Calculated properties

At the PBEsol level, Ca4NiCu3 (Pmm2) shows a lattice constant a of 4.062 Å, a lattice constant b of 4.144 Å, a lattice constant c of 10.60 Å, a density of 3.811 g/cm³ and a mean distance to the nearest neighbour of 2.678 Å.

At the PBEsol level, Zr2Cr2CN3 (Imm2) (no spin) shows a lattice constant a of 3.003 Å, a lattice constant b of 11.29 Å, a lattice constant c of 4.873 Å, a density of 6.845 g/cm³ and a mean distance to the nearest neighbour of 2.012 Å.

According to HSE06, Sr2RuFeO6 (C2/m) (+0.5% uniaxial strain along [100]) (remark: doubtful: a label or description may not fit the structure that was computed) has a lattice constant a of 9.579 Å.

According to r2SCAN+D3(BJ), C₈H₁₀P₂ (P2₁/c) (at p = 2 GPa) has a lattice constant a of 6.199 Å, a lattice constant b of 7.182 Å, a lattice constant c of 9.046 Å, a density of 1.493 g/cm³, a mean distance to the nearest neighbour of 1.174 Å and a shortest distance from H to its first shell of neighbours of 1.091 Å.